Computed values

Compound & System & Method & Remark & Result \\
\hline
P substituting for Al at the (211) twin boundary in θ-CuAl$_2$ & most open Al substitutional site, solute coverage 1/0.74 nm⁻² & r2SCAN meta-GGA & not checked against measurements & segregation energy relative to a substitutional site in bulk CuAl$_2$ (negative = favorable segregation) 0.16 eV \\
S substituting for Cu at the metastable form of the coincidence interface of Al-terminated θ-CuAl2(001) with N-terminated WC-type TaN(0001) & one solute atom per 1.08 nm², matched at 3:15 surface cells, rotated by 15°, TaN strained by 0.1% and -3.7% & RPBE & not checked against measurements; an idealized interface, with no sites tried inside the TaN; the clean interface may be only metastable; a lower structure may exist; the solute relaxes over 1 Å off that site & solute segregation energy to the energetically preferred site from a substitutional site in bulk CuAl$_2$ (negative if bound) -1.43 eV \\
S substituting for Cu at the coincidence interface of Al-terminated θ-CuAl2(001) with TiN(001) & one impurity atom per 0.72 nm², near-coincidence match of 1:4 surface cells, in-plane rotation 0°, misfit accommodated by straining TiN 0.3% and 0.3% & DFT (PBEsol) & not checked against measurements; an idealized interface, with no sites tried inside the TiN; the solute relaxes over 1 Å off that site & solute segregation energy to the energetically preferred site from a substitutional site in bulk CuAl$_2$ (negative if bound) -0.68 eV \\
S substituting for Al at the coincidence interface of Al-terminated θ-CuAl2(001) with O-terminated α-quartz SiO2(0001) & substituting for Al 1.3 Å from the interface plane, one solute atom per 1.08 nm², matched at 3:5 surface cells, rotated by 15°, SiO$_2$ strained by 3.5% and -0.4% & r2SCAN meta-GGA & not checked against measurements; an idealized interface, with no sites tried inside the SiO2; the partner has distorted; the solute relaxes over 1 Å off that site & segregation energy relative to a substitutional site in bulk CuAl$_2$ (negative = favorable segregation) -1.08 eV \\
Cl substituting for Al at the coincidence interface of Al-terminated θ-CuAl2(001) with Ti(0001) & substituting on the most open Al site, one solute atom per 1.08 nm², matched at 3:15 surface cells, rotated by 15°, Ti strained by 0.1% and -3.6% & r2SCAN meta-GGA & not checked against measurements; an idealized interface, with no sites tried inside the Ti; the partner has distorted; the host has moments that may be an artifact; the interface was relaxed in a higher electronic state & segregation energy relative to a substitutional site in bulk CuAl$_2$ (negative = favorable segregation) -1.50 eV \\
Cu substituting for Al at the coincidence interface of Al-terminated θ-CuAl2(001) with two sheets of graphene & substituting on the most open Al site, one antisite atom per 1.08 nm², matched at 3:20 surface cells, rotated by 15°, graphene strained by 3.5% and -0.4% & r2SCAN+rVV10 & not checked against measurements; an idealized interface, with no sites tried inside the graphene & segregation energy relative to a substitutional site in bulk CuAl$_2$ (negative = favorable segregation) -0.04 eV \\